Simulation summary

| formula | symmetry | case | theory | remark | mean bond length d_C–Si from the defect C to its 3 nearest Si atoms (64-atom host supercell, 1×1×1 k-mesh) [Å] |
|---|---|---|---|---|---|
| diamond cubic silicon | #227 | Zn–C complex (Zn<sub>Si</sub>–C<sub>Si</sub>), charge 0, C3v symmetry | PBEsol at r²SCAN's lattice | another spin is lower in r2SCAN | 1.947 |